At the PET-OMat-S (machine-learned potential) level, Ti2MoAl3 intermetallic (space group Cmmm) shows a GH of 66.02 GPa, a Hill-averaged Young's modulus of 169.3 GPa, a Poisson's ratio from the Hill-averaged bulk and shear moduli of 0.282, an aggregate compressional wave velocity VP of 6.754 km/s, a vt (polycrystal) of 3.719 km/s and a θD from the mean sound velocity of 491.7 K.
According to PET-MAD-S 1.6 (machine-learned potential), Si8C2SnGe5 (space group Fmm2) has a GH of 55.50 GPa, a Hill-averaged Young's modulus of 138.9 GPa, a max. Γ phonon freq. (computed cell) of 571.6 cm-1, a ΔH_mix relative to Si4CGe3 (P-4m2) and Si4CSn3 (P-4m2) of 19.46 meV/atom, a Poisson's ratio from the Hill-averaged bulk and shear moduli of 0.252 and an empirically estimated Vickers hardness of 8.381 GPa.
According to SevenNet-0 (machine-learned potential), Sc6Ir3RhCu2 intermetallic (space group Cm) has a GH of 23.05 GPa, a Hill-averaged Young's modulus of 65.10 GPa, a max. Γ phonon freq. (computed cell) of 199.4 cm-1, a ΔH_mix relative to Sc3Ir2Cu (Cmmm) and Sc3Rh2Cu (Cmmm) of -7.231 meV/atom, a Poisson's ratio from the Hill-averaged bulk and shear moduli of 0.412 and an aggregate compressional wave velocity VP of 4.214 km/s.
At the SevenNet-0 (machine-learned potential) level, Cs2CuAgCrTe4 (space group Cm) shows a GH of 7.87 GPa, a Hill-averaged Young's modulus of 21.12 GPa, a max. Γ phonon freq. (computed cell) of 187.2 cm-1, a ΔH_mix relative to Cs2Cu2CrTe4 (C2/m) and Cs2Ag2CrTe4 (C2/m) of 8.814 meV/atom, a Poisson's ratio from the Hill-averaged bulk and shear moduli of 0.343 and an aggregate compressional wave velocity VP of 2.411 km/s.
According to SevenNet-0 (machine-learned potential), Ag5Al7 intermetallic (space group Cmmm) has a GH of 10.33 GPa, a Hill-averaged Young's modulus of 29.85 GPa and a Poisson's ratio from the Hill-averaged bulk and shear moduli of 0.444.
According to PET-OMAD-S (machine-learned potential), La6GaSn2 intermetallic (space group P-62m) has a GH of 8.67 GPa, a Hill-averaged Young's modulus of 24.52 GPa, an elastic stiffness constant C11 of 52.79 GPa, an elastic stiffness constant C12 of 44.99 GPa, an elastic stiffness constant C13 of 41.16 GPa and an elastic stiffness constant C33 of 74.53 GPa.
At the PBEsol level, AgSnSiAs3 (space group P1) shows a GH of 25.68 GPa, a Hill-averaged Young's modulus of 67.94 GPa, a max. Γ phonon freq. (computed cell) of 398.5 cm-1, a ΔH_mix relative to AgSn2As3 (Cc) and AgSi2As3 (Cc) of -0.043 meV/atom, a Poisson's ratio from the Hill-averaged bulk and shear moduli of 0.323 and an aggregate compressional wave velocity VP of 4.257 km/s.
According to MACE-MPA-0 (machine-learned potential), ordered Ba3Sn0.5Ge0.5O (space group Fm-3m) has a GH of 23.36 GPa, a Hill-averaged Young's modulus of 59.01 GPa, a max. Γ phonon freq. (computed cell) of 272.5 cm-1, a Poisson's ratio from the Hill-averaged bulk and shear moduli of 0.263, an aggregate compressional wave velocity VP of 3.676 km/s and a vt (polycrystal) of 2.084 km/s.
At the MACE-MPA-0 (machine-learned potential) level, BaIr2As2 (space group I4/mmm) shows a GH of 37.80 GPa, a Hill-averaged Young's modulus of 98.37 GPa, an elastic stiffness constant C11 of 161.2 GPa, an elastic stiffness constant C12 of 69.03 GPa, an elastic stiffness constant C13 of 55.44 GPa and an elastic stiffness constant C33 of 93.51 GPa.
According to PET-OMat-S (machine-learned potential), CrCoPt2 intermetallic (space group P4/mmm) has a GH of 108.8 GPa, a Hill-averaged Young's modulus of 269.4 GPa, an elastic stiffness constant C11 of 260.3 GPa, an elastic stiffness constant C12 of 120.3 GPa, an elastic stiffness constant C13 of 127.1 GPa and an elastic stiffness constant C33 of 268.6 GPa.
According to MACE-MPA-0 (machine-learned potential), Sc4SnBi intermetallic (space group Imma) has a GH of 32.04 GPa, a Hill-averaged Young's modulus of 80.32 GPa, a max. Γ phonon freq. (computed cell) of 202.4 cm-1, a ΔH_mix relative to Sc2Sn (P4/nmm) and Sc2Bi (P4/nmm) of -0.471 meV/atom, a Poisson's ratio from the Hill-averaged bulk and shear moduli of 0.253 and an aggregate compressional wave velocity VP of 4.100 km/s.
At the PBEsol level, InAl2P2As (space group Imm2) shows a GH of 37.86 GPa, a Hill-averaged Young's modulus of 97.27 GPa, a Poisson's ratio from the Hill-averaged bulk and shear moduli of 0.285, an aggregate compressional wave velocity VP of 5.818 km/s, a vt (polycrystal) of 3.192 km/s and a θD from the mean sound velocity of 373.8 K.